Simulation summary

r2SCAN+rVV10 shifted to the HSE06 gap run on GaI₄In₂Li (P2/m) finished: refractive index at long wavelengths = 2.62, electronic permittivity = 6.89, refractive index at 589 nm = 3.00, birefringence at long wavelengths = 0.093, birefringence at 589 nm = 0.190, onset of direct absorption at 1 per μm = 1.69 eV
r2SCAN+rVV10 run on Bi6SiTe10 (R-3m) finished: bulk over shear modulus = 1.54, longitudinal sound speed = 2.79 km/s, transverse sound speed = 1.64 km/s, mean sound speed = 1.82 km/s, Debye temperature = 168 K, minimum lattice thermal conductivity = 0.32 W/(m K)